Calculated properties

wurtzite lithium chloride; DFT (PBEsol); hole mass (harmonic mean over directions): 1.307 m_e
lithium cadmium fluoride (LiCdF3) (space group Pm-3m); DFT (PBE) (remark: doubtful); hole mass (harmonic mean over directions): 2.398 m_e